Computed values

Compound  Space group  Theory  Plasma frequency [eV]  Rms Fermi velocity [×10⁵ m/s]  Resistivity times mean free path [×10⁻¹⁶ Ω m²]  Lowest plasma frequency [eV]  Highest plasma frequency [eV]  Resistivity times mean free path along best axis [×10⁻¹⁶ Ω m²]
orthorhombic Nd3Pd6Sb5  Pmmn  r2SCAN meta-GGA  3.02  4.29  25.3  2.40  3.89  16.2
trigonal Li2Ca3Al  P-3m1  r2SCAN meta-GGA  2.58  3.37  27.1  2.52  2.69  25.1